Calculated properties

With r2SCANh, we obtain for beta-GaAlO3 a static dielectric constant of 9.3.
With HSEsol, we obtain for In4SnSe8 (indium tin selenide) (R3m) a static dielectric constant of 14.9.
With r2SCANh, we obtain for Li7BiO6 (lithium bismuth oxide) (R3) a static dielectric constant of 9.7.
Calculations on HgP (mercury phosphide) (R-3m) with r2SCANh yield a static dielectric constant of 19.3.
Calculations on ilmenite-type MgMnO3 with r2SCAN+U, with HSE06's ε∞ yield a static dielectric constant of 11.9.
Calculations on Li3SbSe4 (Pmn2_1) with r2SCANh yield a static dielectric constant of 6.8.
With r2SCANh, we obtain for ordered Mg0.5Zn0.5SiP2 (I-4) a static dielectric constant of 10.2.
Calculations on Mg3HgTe4 (P-43m) with r2SCAN0 yield a static dielectric constant of 9.3.
With PBE0, we obtain for Ba3BP3O12 (Ibca) a static dielectric constant of 9.8.
Calculations on orthorhombic LaYO3 (Pnma) with r2SCANh yield a static dielectric constant of 37.1. In experiments on LaYO3 (Pnma), the static permittivity is 29 (film, La2O3 and Y2O3 combined 1:1).
With r2SCAN+U, with HSE06's ε∞, we obtain for MgV2O5 (magnesium vanadium oxide) (Cmcm) a static dielectric constant of 7.4.
With r2SCANh, we obtain for Ag2InBSe4 (I-4) a static dielectric constant of 10.4.
Calculations on La4Ce7O20 (lanthanum cerium oxide) (P-1) with r2SCAN yield a static dielectric constant of 26.5.
With r2SCAN, we obtain for ScGaO3 (scandium gallium oxide) (P6_3cm) a static dielectric constant of 14.8.
With HSE06, we obtain for BaPbAl4O8 (Pm) a static dielectric constant of 10.9.
With HSE06, we obtain for orthorhombic yttrium tungstate a static dielectric constant of 6.1.